Calculated properties

LDA predicts that a neutral Na-on-Li antisite in ordered Na0.5Li0.5NbO3 (#146) (40-atom cell, chemical potentials of the pure elements) (remark: doubtful: it includes the strain energy of another functional's geometry) has an E_form of 0.06 eV.